- orthorhombic PbSnF4 (lead tin tetrafluoride) in C222_1, C2221 polymorph 1 as the starting model: r2SCAN meta-GGA calculated smallest direct gap 3.460 eV; vs expt.: PbSnF4 (fluorite, Fm-3m): band gap = 3.5 eV (quenched to room temperature)
- PbCdSe2 in P3m1, at 2 GPa: GGA-PBE calculated smallest direct gap 1.623 eV
- monoclinic BiSbTe3 in Cm: r2SCAN meta-GGA (remark: doubtful: the gap is so narrow that the bands may be crossed or inverted) calculated smallest direct gap 0.245 eV
- rhombohedral K3Li3PAs in R3m: GW (G₀W₀@PBE) calculated smallest direct gap 1.962 eV
- HfZr2TiO8 in I-42m: HSE06 hybrid DFT calculated smallest direct gap 5.345 eV
- trigonal ScCu2InO4 in P-3m1, under biaxial strain of -3% in the (0001) plane: HSE06 hybrid DFT calculated smallest direct gap 3.196 eV
- β-beryllium monoxide: HSE06@PBE calculated smallest direct gap 9.087 eV; vs expt.: BeO (bromellite, P63mc): band gap = 10.2 eV
- tetragonal SiC3 in P-4m2, under biaxial strain of +3% in the (001) plane: GW (G₀W₀@PBE) calculated smallest direct gap 2.614 eV